DFT results

* Ni(NO3)2·2H2O in P21/c: r2SCAN+U+rVV10 and HSE06 static εr 5
* NiGeTeO6 in P-31c: r2SCAN+U and HSE06 static εr 10
* Ca3SnSe4 in P4/mmm: r2SCAN and r2SCAN+rVV10 static εr 102
* SrV4O10 in P-1: r2SCAN+U and HSE06 static εr 12
* LaFeF6 in Fm-3m: r2SCAN+U and HSE06 (remark: has imaginary modes) static εr 7
* CsBr3 in Pnma: r2SCAN and r2SCAN+rVV10 static εr 6
* SbSiSe3 in R-3: r2SCAN and r2SCAN+rVV10 static εr 30
* Sr2FeAsO6 in Fm-3m: r2SCAN+U and HSE06 static εr 28
* Na2Sb4O7 in C2/c: DFT (r2SCAN) static εr 15
* Rb2Pt(CN)4 in Imma: DFT (r2SCAN) static εr 5
* CaRuO4 in I41/amd: r2SCAN and HSE06 static εr 13
* CaY2RhO6 in P21/c: PBEsol+U static εr 23
* Sr4Hf3SnO12 in P-1: DFT (r2SCAN) static εr 25
* NiAu2F8 in P21/c: r2SCAN+U and HSE06 static εr 4
* Ce(AsO4)F in Pnma: DFT (r2SCAN) static εr 17
* Sr2MoO5 in C2/m: DFT (r2SCAN) static εr 10